Simulation summary

HSE06 gives PuSe [#166] a calculated band gap of 0.00 eV.

HSE06 gives RbLiHfSe3 [P21/m] a calculated band gap of 1.90 eV.